First-principles data

PBEsol run on In4AlPAs4 (space group No. 119) (remark: without LO-TO splitting) finished: top optical phonon = 344 cm⁻¹
r2SCAN run on iron dinitride (space group No. 58) finished: volume = 7.5 Å³ per atom